Calculated properties

bixbyite In2O3 (Ia-3, #206), lithium substituting for indium (Li_{In}), In position of site symmetry C2, defect charge -2 / DFT (r2SCAN) (remark: rough, as an atom is too loosely held to be harmonic) / Li self-force constant along the softest principal axis 1.5 eV/Å² / on-site force constant of Li along the intermediate principal axis 2.4 eV/Å² / Li self-force constant along the stiffest principal axis 2.7 eV/Å²
zinc blende SiC, lithium substituting for carbon (Li_{C}), net charge +3, off-centre Li in the optimised geometry, akin to an interstitial with an adjacent vacancy / hybrid DFT (HSE06) (remark: from a small supercell, whose images affect the defect strongly) / Li self-force constant along the softest principal axis 8.9 eV/Å² / on-site force constant of Li along the intermediate principal axis 13.1 eV/Å² / Li self-force constant along the stiffest principal axis 13.1 eV/Å²
corundum (Al2O3), interstitial lithium (Li_{i}), q = +1 / hybrid DFT (HSE06) / Li self-force constant along the softest principal axis 5.6 eV/Å² / on-site force constant of Li along the intermediate principal axis 5.6 eV/Å² / Li self-force constant along the stiffest principal axis 17.1 eV/Å²